Computed values

Crystal  Space group  Theory  Remark  ω_max(Γ) [cm^-1]
Ti5In4  I4/mmm  MACE-MPA-0 (machine-learned potential)  without LO-TO splitting  213
AuGaBrI3  P1  PET-OMat-S+D3(BJ) (machine-learned potential)  without LO-TO splitting  256
hexagonal La₃IrNi₂Zn₃  No. 189  PBEsol  without LO-TO splitting  182
Cd2Zn3SSe4  C2  Stillinger-Weber (force field)  without LO-TO splitting  427
tetragonal BaYIn₂  No. 123  PBEsol  without LO-TO splitting  127
trigonal ordered Sc₀.₅In₀.₅N  No. 156  PBEsol  without LO-TO splitting  619
Pt2AuCu  R-3m  PBEsol  without LO-TO splitting  247
monoclinic Sc₂CuGa₂  No. 12  PBEsol  without LO-TO splitting  260
tetragonal Ta₄FePt  No. 124  PBEsol  without LO-TO splitting  337
Hf2Pt3S7Se3  Cm  rVV10  without LO-TO splitting  329
hexagonal La₆GaSb₂  No. 189  PBEsol  without LO-TO splitting  190
triclinic PdSe₆I₂  No. 2  PET-OMat-S+D3(BJ) (machine-learned potential)  doubtful: it relaxed to a cell whose proportions differ from the given one's by over 8%; without LO-TO splitting  261
hexagonal CoCu₃  No. 187  MACE-MPA-0 (machine-learned potential)  without LO-TO splitting  237
cubic MoMnAs  No. 216  PBEsol  without LO-TO splitting  289
hexagonal AcAt₃  No. 176  PBEsol  without LO-TO splitting  90
rhombohedral Mg₄PtSi₂  No. 166  PET-MAD-S 1.6 (machine-learned potential)  without LO-TO splitting  378
hexagonal Sc₂RhGa₃  No. 194  PET-OMat-S (machine-learned potential)  without LO-TO splitting  290
monoclinic CrMnSe₄  No. 10  rVV10  without LO-TO splitting  257
tetragonal Co₂CuAl₃  No. 123  PBEsol  without LO-TO splitting  385
BaCaAs2  P-6m2  PBEsol  without LO-TO splitting  224
monoclinic AgP₃O₈  No. 12  MACE-MPA-0 (machine-learned potential)  without LO-TO splitting  1186
RbInP  C2/m  PBEsol  without LO-TO splitting  264
Sr2In2O5  C2/m  PBEsol  without LO-TO splitting  566
BaCuBiSe3  P21/m  PBEsol  without LO-TO splitting  183